crystal, symmetry, system, functional, result, measured
GeMoSi, P4/mmm, without spin polarization, DFT-r2SCAN, crystallographic density Dx 7.67 g/cm³; cohesion energy 5.00 eV/atom; density of states at the Fermi energy 0.074 per eV per atom, -
AlGaLa2O6, R-3, -, DFT-PBE, crystallographic density Dx 6.70 g/cm³; decomposition energy ΔEd (compound minus competing phases) 23 meV per atom; cohesion energy 6.28 eV/atom, -
Ni3O4Rb2, R-3m, -, r2SCAN+rVV10, crystallographic density Dx 4.97 g/cm³; decomposition energy ΔEd (compound minus competing phases) 10 meV per atom; cohesion energy 4.37 eV/atom, -
ferric fluoride, Im-3, -, r2SCAN+U, crystallographic density Dx 3.50 g/cm³; decomposition energy ΔEd (compound minus competing phases) -271 meV per atom, "FeF3 (D0_12, R-3c): density = 3.52 g/cm³"
AuSi2P3, Cc, -, DFT-r2SCAN, crystallographic density Dx 5.02 g/cm³; decomposition energy ΔEd (compound minus competing phases) 23 meV per atom; cohesion energy 3.99 eV/atom, -
Au3Cs3P2, R-3m, -, DFT-r2SCAN, crystallographic density Dx 6.68 g/cm³; cohesion energy 3.00 eV/atom, -
Nb3O6Sr, P6322, -, DFT-r2SCAN, crystallographic density Dx 5.44 g/cm³; decomposition energy ΔEd (compound minus competing phases) 16 meV per atom; cohesion energy 6.68 eV/atom; density of states at the Fermi energy 0.21 per eV per atom, -
B4EuNb, Cmmm, -, DFT-r2SCAN, crystallographic density Dx 7.01 g/cm³; decomposition energy ΔEd (compound minus competing phases) 152 meV per atom; cohesion energy 6.03 eV/atom; density of states at the Fermi energy 0.61 per eV per atom, -
Cu7S8Y3, P3m1, -, DFT-PBE, crystallographic density Dx 4.88 g/cm³; decomposition energy ΔEd (compound minus competing phases) 34 meV per atom; cohesion energy 4.38 eV/atom, -
CaCrF4, P4/mcc, -, r2SCAN+U, crystallographic density Dx 3.33 g/cm³; decomposition energy ΔEd (compound minus competing phases) 142 meV per atom, -
C2La2Sb, C2/m, -, DFT-r2SCAN, crystallographic density Dx 5.81 g/cm³; cohesion energy 5.87 eV/atom; density of states at the Fermi energy 0.339 per eV per atom, -
silver nickel oxide, C2/m, -, r2SCAN+U, crystallographic density Dx 7.19 g/cm³; decomposition energy ΔEd (compound minus competing phases) -30 meV per atom; density of states at the Fermi energy 0.24 per eV per atom, -
beta-NaFeO2-type magnesium silicon nitride, -, -, DFT-r2SCAN, crystallographic density Dx 3.15 g/cm³; decomposition energy ΔEd (compound minus competing phases) -215 meV per atom; cohesion energy 5.36 eV/atom, "density = 3.12 g/cm³ (X-ray density, X-ray powder diffraction)"
CaGaMg2N3, P63/mmc, -, DFT-r2SCAN, crystallographic density Dx 3.78 g/cm³; decomposition energy ΔEd (compound minus competing phases) 98 meV per atom; cohesion energy 4.05 eV/atom, -
LiO6OsW, Pbcn, -, DFT-r2SCAN, crystallographic density Dx 8.10 g/cm³; decomposition energy ΔEd (compound minus competing phases) 51 meV per atom; cohesion energy 5.69 eV/atom, -
Ni5O12Sr2, P-1, without spin polarization, r2SCAN+rVV10, crystallographic density Dx 4.80 g/cm³; cohesion energy 4.75 eV/atom, -
Zr2NH, P3m1, -, DFT-PBE, crystallographic density Dx 6.50 g/cm³; decomposition energy ΔEd (compound minus competing phases) -44 meV per atom; cohesion energy 6.15 eV/atom; density of states at the Fermi energy 0.21 per eV per atom, -
I3RbV, P63/mmc, -, DFT-PBE, crystallographic density Dx 4.38 g/cm³; decomposition energy ΔEd (compound minus competing phases) 8 meV per atom; cohesion energy 2.91 eV/atom, -
Li2AuBi, F-43m, -, r2SCAN+rVV10, crystallographic density Dx 9.25 g/cm³; decomposition energy ΔEd (compound minus competing phases) 23 meV per atom; cohesion energy 2.85 eV/atom; density of states at the Fermi energy 0.10 per eV per atom, -
copper(I) borate, R-3c, -, DFT-r2SCAN, crystallographic density Dx 5.06 g/cm³; decomposition energy ΔEd (compound minus competing phases) 86 meV per atom; cohesion energy 4.95 eV/atom, -
F4GaRb, Pmmn, -, DFT-r2SCAN, crystallographic density Dx 4.37 g/cm³; decomposition energy ΔEd (compound minus competing phases) -19 meV per atom; cohesion energy 4.21 eV/atom, -
thallium hexachlorostannate, Fm-3m, -, r2SCAN+rVV10, crystallographic density Dx 5.11 g/cm³; decomposition energy ΔEd (compound minus competing phases) -81 meV per atom; cohesion energy 3.09 eV/atom, -
H9Th2Ti4, R3, -, DFT-r2SCAN, crystallographic density Dx 6.90 g/cm³; decomposition energy ΔEd (compound minus competing phases) 61 meV per atom; cohesion energy 3.88 eV/atom; density of states at the Fermi energy 0.38 per eV per atom, -
B2NaPt6Tl, P6/mmm, -, DFT-r2SCAN, crystallographic density Dx 15.63 g/cm³; decomposition energy ΔEd (compound minus competing phases) -51 meV per atom; cohesion energy 5.38 eV/atom; density of states at the Fermi energy 0.25 per eV per atom, -